Computed values

Calculations on Fm-3m BaO(100) on Cmc21 BaMgF4(010) with r2SCAN+rVV10 yield an ideal work of separation (W$_{sep}$) of 0.470 J/m^2, a shortest interatomic distance across the interface of 2.56 Å and an interface dipole of -0.844 eV.